Q: What does vdW-DF3-opt2 give for AlTa2ZrC2 (P6_3/mmc, #194) (remark: doubtful: the average over energy may be far from the value at the Fermi level itself, and can even change the other way)?
A: The DOS near E_F (about ±0.4 eV) is 0.287 states/eV per atom.

Q: What does DFT (r2SCAN) give for the (1 1 0) surface of Mo4W2Ta (I4mm, #107) (slab thickness = 4.5 Å)?
A: The surface formation energy is 3.1 J m⁻².

Q: What does DFT (r2SCAN) give for RbBrF2 (P6_3/mmc, #194)?
A: The computed largest energy gap near the Fermi level is 3.344 eV and the computed E_LUMO − E_HOMO is 3.344 eV.

Q: What does DFT (PBEsol) give for the (0 1 0) surface of MoW2Ta3 (Cmmm, #65) (slab thickness = 13.6 Å)?
A: The WF is 4.8 eV.

Task: estimate the DFT (PBEsol) result for Al6In3BC2 (C2/m, #12).
Answer: C–neighbour distance averaged over the 6 closest atoms 2.091 Å and B–neighbour distance averaged over the 6 closest atoms 2.134 Å

Task: estimate the DFT (PBEsol) result for C_B in orthorhombic RuB2 (substitution level 1/16).
Answer: DOS near E_F (about ±0.4 eV) 0.288 states/eV per atom

Q: What does DFT (PBEsol) give for the (10-10) surface of PtCo4Fe (P6/mmm, #191) (slab thickness = 6.9 Å)?
A: The WF is 4.4 eV.

Task: estimate the hybrid DFT (HSE06) result for P_O in cubic ZrBaO3 (P doping level: 8.33%).
Answer: computed largest energy gap near the Fermi level 2.142 eV, computed E_LUMO − E_HOMO 0.635 eV, M_tot per cell 1 Bohr magnetons and maximum local spin moment 0.333 Bohr magnetons
Measurements on undoped ZrBaO3 (cubic perovskite, Pm-3m) find a band gap of 5.3 eV.

Q: What does DFT (r2SCAN) give for the (1 1 0) surface of Al5Ni2Pt2Ru (P4mm, #99) (slab thickness = 6.4 Å)?
A: The average nearest-neighbor distance ⟨d_NN⟩ is 2.506 Å, the distance between the top and bottom atomic planes of the slab is 4.410 Å and the minimum interatomic distance is 2.370 Å.

Q: What does HISS+SOC give for HgPb2S3 (C2/m, #12)?
A: The computed E_g is 1.3 eV.

Q: What does optB88-vdW give for Br_S (site 3 of 3) in ordered InSbS1.5Te1.5 (R3m, #160) (substitution level 1/12) (remark: doubtful: it includes the strain energy of another functional's geometry)?
A: The substitution energy is -0.2 eV.

Task: estimate the DFT (r2SCAN) result for RuNiCo6Rh4 (P-1, #2) (remark: doubtful).
Answer: average volume per atom 12 Å³/atom

Task: estimate the r2SCAN+SOC result for the (1 0 0) surface of BiSr3S4 (I4/mmm, #139) (slab thickness = 6.0 Å).
Answer: DOS near E_F (about ±0.2 eV) 0.164 states/eV per atom

Task: estimate the DFT (r2SCAN) result for Sn2Pd13 (P-1, #2).
Answer: a 4.819 Å, b 6.267 Å and unit-cell parameter c 8.370 Å

Task: estimate the OFR2 result for NbHf2S3Te3 (P3m1, #156).
Answer: DOS near E_F (about ±0.4 eV) 0.420 states/eV per atom

Q: What does DFT (r2SCAN) give for Cd8O2Se5S (P1)?
A: The E_form is -0.8 eV atom⁻¹.